Simulation summary

At the MACE-MPA-0+D3(BJ) (machine-learned potential) level, the (001) surface of rutile HfO$_{2}$ (P4$_{2}$/mnm, no. 136) (6.4 Å thick layer) shows a specific surface energy of 1.83 J m-2.
According to HISS, Mg$_{2}$LaZn$_{4}$ (I4/mmm, no. 139) has a density of states within about 0.4 eV of the Fermi energy of 0.356 states/eV per atom.
At the r²SCAN level, a neutral selenium monovacancy (next to 3 Mg and 3 Pb) in MgPbSe$_{2}$ (P$\bar{1}$, no. 2) (supercell of 32 atoms) shows a mean radial displacement of the defect's first coordination shell (positive outward) of 0.035 Å and a maximum displacement of a host atom from its unrelaxed position of 0.362 Å.
According to r²SCAN, the (001) surface of Ti2TaNbO8 (Immm) (10.1 Å film) has an average nearest-neighbor distance ⟨d$_{NN}$⟩ of 1.943 Å, a slab thickness between the outermost nuclei of 9.292 Å and a min. internuclear distance of 1.844 Å.
According to DFT-LDA, MgSeO4 (I-4) has a polycrystalline shear modulus in the Voigt-Reuss-Hill approximation of 5.03 GPa, an E$_{VRH}$ of 13.12 GPa, an elastic constant C$_{11}$ of 25.29 GPa, an elastic constant C$_{12}$ of 0.66 GPa and an elastic constant C$_{13}$ of 9.22 GPa.
At the PET-OMat-S (machine-learned potential) level, Ti$_{4}$Nb$_{3}$WCu$_{4}$ (I4mm, no. 107) shows a bulk modulus K of 144 GPa.
According to PBEsol+DMFT, the (001) surface of NiSbTe (P213) (9.4 Å film) has a largest screened d-shell local moment in the paramagnetic phase of 0.111 μB, a highest instantaneous on-site magnetic moment of the d electrons of 0.999 μB and a quasiparticle mass enhancement factor m*/m$_{b}$ of 1.209.
At the mBJ level, Cu$_{2}$AgTaSSe$_{3}$ (Cm, no. 8) shows a reciprocal of the direction-averaged inverse hole effective mass of 0.883 m_e.
At the HISS level, a thin (100)-oriented layer of Al$_{2}$BP$_{3}$ (about 7 Å thick, orientation given in the ordered crystal's axes, with nitrogen in place of the outermost phosphorus) shows a computed VBM–CBM gap of 1.59 eV.
At the r²SCAN level, platinum on the aluminum site in A15 Nb$_{3}$Al (Pm$\bar{3}$n, no. 223) (Pt doping level: 6.25%) shows an a-axis lattice constant of 5.182 Å, an average of the 12 shortest interatomic distances from the doping site of 2.900 Å and a volume change per atom of -0.141 %.
At the GGA-PBEsol level, lanthanum on the zirconium site (next to 6 S) in Hf$_{3}$Zr$_{2}$S$_{6}$Se$_{4}$ (P3m1, no. 156) (site fraction 1/6) (remark: doubtful: it includes the strain energy of another functional's geometry) shows a substitution energy E$_{sub}$ of 0.98 eV.
According to r²SCAN, the (010) surface of Hf$_{3}$Mo$_{2}$Pd (Cmmm, no. 65) (6.9 Å thick layer) has a vacuum work function of 4.52 eV.
According to r²SCAN+SOC, Mg substituting for In in Cu2In (Fd-3m) (1 in 8) (remark: doubtful) has a density of states within about 0.4 eV of the Fermi energy of 0.321 states/eV per atom.
According to evGW0@r²SCAN, MgZrTiO5 (Cmc21) has a computed widest DOS gap near the Fermi level E$_{F}$ of 6.062 eV and a computed energy of the lowest unoccupied state relative to the highest occupied state of 6.062 eV.
At the vdW-DF3-opt1 level, the (100) surface of Pd$_{2}$CuIn (I4/mmm, no. 139) (10.1 Å thick layer) (remark: doubtful) shows a vacuum work function of 4.73 eV.
According to rVV10, CuMoO4-III (P-1) (remark: not the ground state) has a largest local magnetic moment (spin contribution) of 0.605 μB.
According to HSE, the (110) surface of CdSn4Te5 (I4) (13.9 Å film) (remark: doubtful) has a computed min. direct gap of 0.828 eV.
At the optB88-vdW level, Au substituting for Sn in Ta3Sn (Pm-3n) (1 in 8) (remark: doubtful: it includes the strain energy of another functional's geometry) shows a substitution energy E$_{sub}$ of -0.39 eV.
At the evGW0@r²SCAN level, a neutral magnesium monovacancy in MgIn$_{2}$SnO$_{6}$ (R3, no. 146) (supercell of 40 atoms) shows a computed widest DOS gap near the Fermi level E$_{F}$ of 1.699 eV.
At the HSE level, the (311) surface of Pd (10.5 Å thick layer) shows a computed VBM–CBM gap of 0.00 eV. In the lab, bulk Pd (Fm-3m) shows a band gap of 0 eV (a metal, no gap).
According to HSE, neutral antisite palladium on the zinc sublattice in Ti$_{2}$PdCu$_{2}$Zn$_{2}$ (R$\bar{3}$m, no. 166) (28-atom cell, μ$_{i}$ = μ$_{i}$(pure element)) (remark: doubtful: it includes the strain energy of another functional's geometry) has an E$_{f}$ of -0.21 eV.
At the HSE level, the (10$\bar{1}$1) surface of Pd$_{2}$AuBi$_{4}$ (R$\bar{3}$m, no. 166) (3.9 Å thick layer) shows a computed VBM–CBM gap of 0.00 eV.
At the HSE level, the (11$\bar{2}$0) surface of RaO (P6$_{3}$/mmc, no. 194) (3.9 Å thick layer) shows an ionization potential (IP) of 2.76 eV.
According to HSE, the (100) surface of HfGe$_{2}$ (Cmcm, no. 63) (9.5 Å thick layer) (remark: doubtful: the cell's symmetry or starting geometry may have kept it from a lower structure) has a vacuum work function of 4.57 eV.